Computed values

hybrid DFT (HSE06) gives a neutral antimony-site vacancy (V$_{\mathrm{Sb}}$) (site 1 of 4) in Al$_6$NAsSb$_4$ [C2] (periodic cell with 36 atoms) a theoretical energy gap between occupied and unoccupied states of 0.000 eV.
mBEEF gives silver replacing copper (Ag$_{\mathrm{Cu}}$) in HfCu$_4$Al [F$\bar{4}$3m] (1 in every 16 substituted) a N(E) within ~0.4 eV of E$_F$ of 0.425 states/eV per atom.
hybrid DFT (HSE06) gives Ag$_2$Cu$_3$ [I4/mmm] (remark: doubtful: it includes the strain energy of another functional's geometry) a heat of formation of 0.1 eV per atom.
HISS gives a neutral nitrogen-site vacancy (V$_{\mathrm{N}}$) (site 2 of 3) in In$_5$AlN$_3$As$_3$ [Cm] (periodic cell with 36 atoms) a N(E) within ~0.4 eV of E$_F$ of 0.089 states/eV per atom.
r2SCAN+D3(BJ) gives the (10$\bar{1}$1) face of Ag$_4$In [R$\bar{3}$m] (5.1 Å thick film) a N(E) within ~0.2 eV of E$_F$ of 0.299 states/eV per atom.
AM05 predicts that palladium replacing copper (Pd$_{\mathrm{Cu}}$) (site 4 of 6) in Cu$_{15}$In$_4$ [P4/mmm] (6.67% Pd-doped) has a N(E) within ~0.4 eV of E$_F$ of 0.301 states/eV per atom.
hybrid DFT (HSE06) predicts that the (11-20) surface of CsCaSbBr6 [P312] (3.7 Å film) has a theoretical smallest valence-to-conduction band gap at the same k-point of 2.988 eV.
DFT (r2SCAN) predicts that Z-phase TaCrN has a N(E) within ~0.4 eV of E$_F$ of 0.343 states/eV per atom, a G$_H$ of 192.7 GPa, a Hill-averaged Young's modulus of 481.3 GPa, a c$_{11}$ of 633.8 GPa, a c$_{12}$ of 252.5 GPa and a c$_{13}$ of 152.8 GPa.
DFT (r2SCAN) predicts that strontium replacing barium (Sr$_{\mathrm{Ba}}$) in Ba$_2$ThAg$_2$Se$_5$ [C2/m] (1 in every 6 substituted) has a substitution energy E$_{sub}$ of 0.4 eV.
DFT (r2SCAN) gives a neutral gold-site vacancy (V$_{\mathrm{Au}}$) in Ba$_5$Pd$_2$Au [Fmmm] (periodic cell with 32 atoms) a mean radial shift ⟨Δr⟩ of the defect's first neighbours (negative if inward) of 0.090 Å and a maximum change in position of a host atom of 0.210 Å.
WC predicts that SrGaP [Pnma] has a theoretical energy gap between occupied and unoccupied states of 0.000 eV.
r2SCAN+SOC predicts that the (11-20) surface of RaCd2P2 [P-3m1] (6.6 Å film) has an E$_{vac}$ − E$_{CBM}$ of 3.1 eV.
DFT (PBEsol) predicts that InAlPSb [P222$_1$] has a heat of formation of -0.2 eV per atom.
DFT (r2SCAN) predicts that tin replacing magnesium (Sn$_{\mathrm{Mg}}$) in Mg$_2$LaPt$_2$ [P2/m] (1 in every 12 substituted) has a N(E) within ~0.4 eV of E$_F$ of 0.508 states/eV per atom.
DFT (r2SCAN) gives the (10$\bar{1}$0) face of LiSbF$_6$ [R$\bar{3}$] (4.5 Å thick film) an E$_{vac}$ − E$_{CBM}$ of 6.4 eV.
DFT (r2SCAN) gives a neutral phosphorus self-interstitial (P$_{\mathrm{i}}$) in In$_2$Al$_3$P$_2$As$_3$ [C2] (30-atom supercell, elemental reference states) an E$_f$ of 2.9 eV.